Computed values

rhombohedral silver in R3̄m, rhombohedral, (0001) surface, slab thickness = 7.1 Å / SCC-DFTB (tight binding) / surface formation energy: 1.08 J/m²; vs experimental value: Ag (Fm-3m): mean surface energy = 1.13 J/m² (solid-vapor interface)
rhombohedral CdPbSeTe in R3m, rhombohedral / LDA / bulk modulus B0: 60 GPa
monoclinic PdPtGeSi in P2₁/m, monoclinic / PET-MAD-S 1.6 (machine-learned potential) / bulk modulus B0: 140 GPa
tetragonal Bi₃AlGa₂ in I4̄m2, tetragonal, (100) surface, slab thickness = 6.7 Å / GGA-PBE / density of states within about 0.2 eV of the Fermi energy: 0.184 states/eV per atom
PtIr, (010)-cut slab, around 8 angstroms thick, outermost iridium swapped out for nickel / GGA-PBE / density of states within about 0.2 eV of the Fermi energy: 1.428 states/eV per atom / spin polarization P close to the Fermi level: -2.27 % / maximum atom-resolved spin moment: 0.294 Bohr magnetons
Ga3V3N8 in Pm, neutral H interstitial, 28-atom cell / revPBE / cell spin magnetic moment: 1 Bohr magnetons / maximum atom-resolved spin moment: 0.497 Bohr magnetons
A15 Mo3Si in Pm-3n, As substituting for Si, 1 in 8 / GGA-PBE / length of lattice vector a: 4.915 angstrom / average distance from the dopant site to its 12 nearest neighbors: 2.767 angstrom / volumetric strain based on volume per atom: 0.400 %
Al4P2NAs in Pm / PET-OMat-S (machine-learned potential) / polycrystalline P-wave velocity: 7.129 km s⁻¹ / aggregate shear-wave velocity VS: 3.989 km s⁻¹ / elastic-constant Debye temperature TD: 500.2 K
orthorhombic InAlSc₄N₆ in Cmmm, orthorhombic, (010) surface, slab thickness = 13.4 Å / RPBE / IP: 3.63 eV
orthorhombic Cu₃Ni in Pmmm, orthorhombic, (110) surface, slab thickness = 8.2 Å / GGA-PBE / work function: 4.79 eV
orthorhombic RuTiO₄ in Cmmm, orthorhombic, (010) surface, slab thickness = 10.0 Å / GGA-PBE / work function: 5.68 eV
tetragonal PbTiO3 in P4mm, Ta substituting for Ti, 16.7% Ta / GGA-PBE / length of lattice vector a: 3.920 angstrom / lattice constant c: 4.467 angstrom / average distance from the dopant site to its nearest neighbor: 1.856 angstrom / volumetric strain based on volume per atom: -2.324 %
Ta2NbC2Si in I4mm / PET-OMat-S (machine-learned potential) / V/N: 14.2 Å³ per atom
TiMoTe4 in C2/m, sheet, 2 layers / r²SCAN / density of states within about 0.2 eV of the Fermi energy: 0.520 states/eV per atom
hexagonal TaSiC₂ in P6₃mc, hexagonal, (112̄0) surface, slab thickness = 8.0 Å / GGA-PBEsol / work function: 4.03 eV
orthorhombic Ni₂Ti₂GeSi in Pmn2₁, orthorhombic, (100) surface, slab thickness = 3.7 Å / MACE-MPA-0 (machine-learned potential) / surface formation energy: 1.91 J/m²